Crystal & Space group & Case & Functional & Remark & Result & experiment \\
\hline
Pd8TeS & P-4 & - & CHGNet 0.3.0 (machine-learned potential) & - & lowest zone-center optical phonon frequency (negative if imaginary) 38.09 1/cm & - \\
HP-clinoenstatite magnesium metasilicate & - & - & SCAN0 & - & calculated direct band gap 7.968 eV & MgSiO3 (enstatite, Pbca): band gap 8.8 eV (300 K, normal-incidence specular reflectance) \\
TiRh7 & Fm-3m & +1% biaxial strain in the (001) plane & PBEsol & without LO-TO splitting & highest Γ-point phonon frequency 260 1/cm & - \\
AlZn₂Sc & P4/mmm, no. 123 & - & r²SCAN & - & phonon-limited basal-plane resistivity at 300 K 15.54 μΩ·cm; c-axis electron-phonon resistivity at 300 K 12.34 μΩ·cm; total EPC strength λ 0.456; electron mean free path λ (300 K) 6.830 nm & - \\